Computed values

Formula  Space group  Case  Method  Remark  Result
BaSn(PO4)2  C2/m  O vacancy, site 4i at 0.31 0 0.88  DD-RSH-CAM  further charges may be stable  transition level above valence band (+2/0) 4.64 eV; transition level below conduction band (+2/0) 3.87 eV
Ba3O12SrTi4  I4mm  oxygen vacancy, site 8c at 0.25 0.25 0.48  DD-RSH-CAM  further charges may be stable; By its imaginary polar vibration the perfect crystal would distort at 0 K, and these numbers are for the undistorted form  classical barrier to nonradiative capture (hole capture at charge +1) 1.99 eV